First-principles data

* AlIr4Ni2Pt [R-3m, #166]: PBEsol calculated energy gap 0.00 eV
* GeSn [Fm-3m]: LDA atomic volume 22.5 Å3/atom
* cadmium sulfide [P6_3/mmc, #194]: r2SCAN ΔEf -0.67 eV/atom [experiment: CdS (P63mc): formation enthalpy = -161.9 kJ/mol (single crystal, 298 K)]
* Cd2S2SeZn [I-4m2, #119]: r2SCAN (remark: without LO-TO splitting) maximum zone-center phonon frequency (no LO-TO splitting) 298 cm^-1
* H3LuO3 [P6_3, #173]: MACE-MPA-0 (machine-learned potential) atomic volume 8.3 Å3/atom
* BInNSb [R3m, #160], uniaxial strain ε = +1.5% along [11-20]: r2SCAN density of states N(E) averaged over approximately EF ± 0.2 eV 0.111 states/eV per atom
* MgLa2TiO6 [P21/c], +3% biaxial strain in the (001) plane: PBE maximum first-shell bond length around titanium 2.034 Å, perpendicular strain ε⊥ along the (001) normal -2.136 %
* ordered TlBr0.5I0.5 [P4/mmm, #123]: BLYP CBM effective mass 0.39 mₑ
* STaTe, freestanding sheet, biaxial strain ε∥ = +4%: PBEsol density of states N(E) averaged over approximately EF ± 0.2 eV 0.803 states/eV per atom, strain energy Es 32.99 meV per atom, average in-plane stress (tensile positive) 3.465 N/m
* alpha-diplatinum silicide, uniaxial strain ∥ [100]: +3.6%, transverse dimensions constant: PBEsol mean nearest-neighbour distance 2.470 Å, distance from platinum to the closest atom in its first coordination shell 2.470 Å, maximum first-shell bond length around platinum 2.993 Å
* AlO4ScZn [R3m, #160], under biaxial strain of -3.6% in the (0001) plane: r2SCAN strain energy Es 31.56 meV per atom, mean in-plane stress σ∥ (positive = tensile) -13.88 GPa
* nickel phosphorus triselenide [R3, #146], under biaxial strain of -0.75% in the (0001) plane: LDA calculated energy gap 0.33 eV [experiment: unstrained NiPSe3 (C2/m): optical gap = 1.2 eV]
* ordered TiS0.5Se0.75Te0.75 [P3m1, #156]: r2SCAN+D3(BJ) ρ 5.243 g/cm³, mean nearest-neighbour distance 2.576 Å, lattice parameter a 3.582 Å, cell length c 24.95 Å, mean Ti-site bond distance (CN = 6) 2.598 Å
* ordered Ta0.25Nb0.75N [Pmm2, #25]: PBE0 calculated energy gap 0.00 eV
* Co3NiSi8 [R-3m, #166], under 4 GPa: PET-MAD-S 1.6 (machine-learned potential) atomic volume 12.3 Å3/atom
* CdO4Sn3 [Pmm2, #25]: PBE+D3 atomic volume 18.6 Å3/atom